Simulation summary

formula	symmetry	method	C K-edge XANES first-peak cross section (BSE) [Mb]
NaOCN	R3m	the Bethe-Salpeter equation for an X-ray absorption spectrum (on r2SCAN's bands)	15.4
CH2O2F2·HF	P21	the Bethe-Salpeter equation for an X-ray absorption spectrum (on r2SCAN's bands)	12.5